WC gives Cu2HgSiSeTe3 [Cm] (+1% equibiaxial strain in (100)) a density of states within about 0.2 eV of the Fermi energy of 0.020 states/eV per atom.

As measured, InSeBr (CdCl2 type, R-3m) has a density of 5.11 g/cm³ (experimental density, not X-ray). r2SCAN+D3(BJ) gives InSeBr [P3m1] a ρ_calc of 5.347 g/cm^3, a mean nearest-neighbour (NN) spacing of 2.727 Å, a lattice parameter a of 3.947 Å, a cell parameter along the c axis of 6.300 Å and a smallest separation between any indium atom and another atom of 2.634 Å.

r2SCAN gives Fe2B3 (iron boride) [Cmcm] a ρ_calc of 6.144 g/cm^3, a mean nearest-neighbour (NN) spacing of 1.908 Å, a lattice parameter a of 2.959 Å, a length of lattice vector b of 17.82 Å, a cell parameter along the c axis of 2.955 Å and a Fe-site bond distance averaged over the first neighbor shell of 2.225 Å.

r2SCAN predicts that LiAg2BiCl6 (lithium silver bismuth chloride) [R3] has a lattice parameter a of 6.822 Å, a cell parameter along the c axis of 18.11 Å, a ρ_calc of 4.399 g/cm^3 and a mean nearest-neighbour (NN) spacing of 2.610 Å.

HSE06 predicts that intermetallic Ta6WPd [I4/mmm] has a calculated E_gap of 0.00 eV.

PBEsol predicts that CoNiSi2 [Pmn21] (+3.6% shear strain between [010] and [001]) has a density of states within about 0.4 eV of the Fermi energy of 0.421 states/eV per atom, a strain energy per atom of 7.006 meV atom⁻¹ and a shear stress σs of 5.373 GPa.

In the lab, HgIn2S4 (spinel, Fd-3m) shows a band gap of 2.0 eV (300 K, direct, optical). HSE06@PBE gives mercury thioindate [I-4] a calculated E_gap of 2.00 eV.

r2SCAN predicts that Ti4PAsSb2 [P2/m] has an enthalpy of formation of -0.82 eV atom⁻¹.

PBEsol predicts that TiPdSi2 (titanium palladium silicide) [Pmmm] has a density of states within about 0.2 eV of the Fermi energy of 0.469 states/eV per atom, an average electron speed at the Fermi level of 4.382 10⁵ m/s, a GH of 24.24 GPa, a VRH Young's modulus of 69.35 GPa, a Hill-averaged Poisson ratio of 0.430 and a speed of sound (longitudinal, polycrystalline) of 5.600 km s⁻¹.

PBEsol predicts that Sc3Nb3Rh4In6 [Amm2] has a density of states within about 0.4 eV of the Fermi energy of 0.604 states/eV per atom.

PBEsol predicts that Ca4Bi2O (calcium bismuth oxide) [I4/mmm] has a directionally averaged hole effective mass (harmonic mean) of 0.177 m₀.

r2SCAN+rVV10 predicts that cubic perovskite strontium nickelate has a density of states within about 0.2 eV of the Fermi energy of 0.829 states/eV per atom and a spin polarization P close to the Fermi level of -74.92 %.

MS-B86bl predicts that Nb2Sn3S3Se7 [P3m1] has a density of states within about 0.4 eV of the Fermi energy of 0.304 states/eV per atom.

r2SCAN predicts that Ti5TaSiC3 [P3m1] has an enthalpy of formation of -0.60 eV atom⁻¹.

HSE06 gives YLuH2O2S2 [Pm] (+2.4% biaxial strain in the (001) plane) a calculated min. direct gap of 4.223 eV, a directionally averaged hole effective mass (harmonic mean) of 1.047 m₀ and a median of the optical transition energies of 8.046 eV.

WC gives intermetallic Hf2VRu [P4/mmm] (remark: not the ground state) a magnetization M of 0.45 μB/atom.